Calculated properties

ordered Ti₀.₅Hf₀.₅N in R3̄m, under an applied pressure of 2 GPa; r²SCAN; volume 10.5 Å³/atom
CuC₂N₃ (copper(I) dicyanamide) in Cmcm; PBEsol+D3; volume 12.2 Å³/atom